First-principles data

- GaBP2 [P3m1], neutral P interstitial, 36-atom cell: RPBE (remark: doubtful) total spin moment ms of the cell 0.362 Bohr magnetons, largest atomic spin magnetic moment 0.051 Bohr magnetons
- BiInS3, two-dimensional crystal: HSE06@PBE (remark: doubtful) E_vac − E_CBM 4.51 eV